B2 ZrCo / r2SCAN+D4 / lattice constant a 3.203 Å [experiment: a = 3.197 Å (B2)]
CsH₂PO₄ (P2₁/m, No. 11) / r²SCAN / cohesive energy 4.46 eV per atom
perovskite KNiF3 (Pm-3m) / r2SCAN0 / volume 12.7 Å³ per atom
Cs₂KMnF₆ (Fm3̄m, No. 225) / r²SCAN / volume 18.4 Å³ per atom